Computed values

1. Pt4Pd5 [I4/mmm], at 2 GPa: EAM (force field) average volume per atom 15.0 Å^3/atom